DFT results

With DFT (PBEsol), we obtain for InAlBN$_{3}$ (space group P3m1) (remark: doubtful: the cell is unstable against strain in DFT) an elastic constant C$_{11}$ of 92.67 GPa, an elastic constant C$_{12}$ of 307.5 GPa, an elastic constant C$_{13}$ of 109.2 GPa, an elastic constant C$_{33}$ of 513.9 GPa and an elastic constant C$_{44}$ of 60.99 GPa.